DFT results

At the r2SCAN level, WMoS3Se [P3m1] shows a calculated min. direct gap of 1.075 eV.
According to r2SCAN, Hf3TiN4 [R-3m] (+2% (0001) biaxial strain) has an average volume per atom of 11.3 Å³ per atom.
When PbTiO3 (macedonite, P4mm) is measured, the formation enthalpy is -1198.7 kJ/mol (298.15 K). According to PBE, lead(II) titanate (PbTiO3) [I4/mcm] has a formation energy from the elements of -2.29 eV atom⁻¹.
At the PBEsol level, LiAgSn2 [P-3m1] (at the lattice parameters of LiCuSn2) shows a density of states N(E) averaged over approximately EF ± 0.2 eV of 0.397 states/eV per atom and an average band velocity magnitude at EF of 10.06 10⁵ m/s.
According to PBEsol, ScGaAl2N4 [Pm] (biaxially strained by +4.5% in the (010) plane, cell otherwise fixed) has a lowest zone-center optical phonon frequency (negative if imaginary) of 146.3 1/cm, an average high-frequency dielectric constant of 5.800 and a polarization-averaged long-wavelength refractive index of 2.408.
At the GFN1-xTB (tight binding) level, Bi5AsSe3Te3 [P3m1] (+1% (0001) biaxial strain) shows an average volume per atom of 27.7 Å³ per atom.
According to PBE, PtNiGe [I-4m2] (-0.75% (001) biaxial strain) has an out-of-plane strain normal to (001) of 1.152 %.
According to PBEsol, Al2CS [R3m] (-3.6% biaxial strain in the (0001) plane) has an elastic strain energy of 37.35 meV atom⁻¹ and an average in-plane normal stress (+ tensile, − compressive) of -11.48 GPa.
When Mg2Si (Fm-3m) is measured, the band gap is 0.77 eV (cubic). According to HSEsol, Mg2Si [Fm-3m] has a calculated band gap of 0.54 eV.
According to PBEsol, Li6AsPO8 [P23] has a calculated band gap of 4.41 eV.
According to PBE, SrEuAl8 [Cmmm] (-1.5% biaxial strain in the (001) plane) has a net magnetization of 0.69 μ_B/atom.
At the HSE06 level, LiCoO2 [P4/mmm] shows a largest on-site spin moment of 3.171 μB.
At the PBEsol level, Mo5Ge3 [I4/mcm] shows an average volume per atom of 14.8 Å³ per atom.
At the PBEsol level, FeNiSi2 [Pmn21] (-1.5% (001) biaxial strain) shows an average volume per atom of 11.4 Å³ per atom.
At the PBE level, Mg3N2O8 [P21/c] shows a formation energy from the elements of -1.22 eV atom⁻¹.
At the LDA level, SnSi2Ge3 [I-4m2] (+1% biaxial strain in the (001) plane) shows an average volume per atom of 22.9 Å³ per atom.
According to PET-OMat-S (machine-learned potential), ZrSiC2 [P3m1] (+1.6% (0001) biaxial strain) has an average volume per atom of 13.8 Å³ per atom.
According to PET-MAD-S 1.6 (machine-learned potential), SbB2N3 [P-6m2] (remark: doubtful: it includes the strain energy of another functional's geometry) has a formation energy from the elements of 1.39 eV atom⁻¹.
At the PBEsol level, Ba2SrTi3O9 [P4/mmm] (-3% uniaxial strain along [100]) shows an average electron effective mass of 0.57 m0.
According to PBE, HfZrO4 [P-4m2] (+2.4% biaxial strain in the (001) plane) has an out-of-plane strain normal to (001) of -0.834 %.
At the PBEsol level, WPI [P-6m2] shows an electronic density of states at the Fermi level N(EF) of 0.484 states/eV per atom.
At the PET-OMat-S (machine-learned potential) level, FeCoNi2B2 [Fmm2] shows a formation energy from the elements of -0.26 eV atom⁻¹.
At the PBEsol level, Pb5HgS6 [P-6m2] shows an average volume per atom of 30.1 Å³ per atom.
At the WC level, Cd2SnMgO4 [P4mm] (at 10 GPa) shows a calculated min. direct gap of 1.087 eV.